Eu2O2S (space group P-3m1) by r2SCAN -> magnetization 1.59 T, P(E_F) 100 %
F6SnSrV (space group P-31c) by r2SCAN+U -> F 2p PDOS per atom integrated over occupied states 5.7, DOS-weighted average of E − E_VBM over occupied F 2p states -6.05 eV